{"formula": "m-hafnia", "case": "Re_Hf center", "xc": "HSE", "lowest stable charge [e]": -5}
{"formula": "reaction Ni(CH2CHCH2)Cp(g) + 5 AlH3(N(CH3)3)(g) → NiAl3(s) + AlH2(CH2CHCH2)(g) + AlCp(g) + 5 N(CH3)3(g) + 13/2 H2(g)", "xc": "r²SCAN+rVV10//rev-vdW-DF2", "remark": "this method missed its lab check, putting depositions too far uphill", "electronic reaction energy [eV]": -0.12, "reaction free energy with each gas at 1 bar (200 °C) [eV]": -4.91, "reaction free energy with each gas at 1 bar (300 °C) [eV]": -5.83, "reaction free energy with each gas at 1 bar (400 °C) [eV]": -6.76}
{"formula": "a-InGaZnO4 with OH coverage of 6.9 nm⁻²", "case": "O atom (in C4H11O3Si; bonded to C and Si) of the adsorbed product of the step O-Si(OEt)3* + H2O → O-Si(OH)(OEt)2* + EtOH (earlier: Si(OEt)4 binds at O-H and loses OEt as EtOH), areal coverage of 0.86 per square nanometer", "xc": "HSE06 ΔSCF on r²SCAN+rVV10 geometries", "remark": "not checked against measurements; one small patch, and a learned potential made the glass; the surface is metastable, as it has a lower form; the product may have lower forms", "core-level O 1s binding-energy shift (relative to O bonded to C and Si in gaseous Si(OEt)4) [eV]": -1.10}
{"formula": "amorphous In-Ga-Zn oxide (In:Ga:Zn = 2:1:1)", "case": "O atom (neighbours In at 2.10 Å (which has 6 O), In at 2.22 Å (4 O), In at 2.32 Å (6 O), In at 2.36 Å (6 O); 2.91 Å from the defect) at an O vacancy with one H 2.4 Å away (charge 0; as H on metal; the missing O was bonded to 1 In and 2 Ga; the metals nearest to the vacant site are In at 1.8 Å, In at 2.4 Å, Ga at 2.6 Å, Zn at 3.0 Å and Ga at 3.5 Å)", "xc": "r²SCAN", "remark": "not checked against measurements; a learned potential made the glass; this form is never the stable one in HSE06", "isotropic ¹⁷O hyperfine coupling [MHz]": -66.0, "principal ¹⁷O hyperfine value (smallest in size) [MHz]": -43.0, "principal ¹⁷O hyperfine value (middle in size) [MHz]": -43.0, "principal ¹⁷O hyperfine value (largest in size) [MHz]": -112}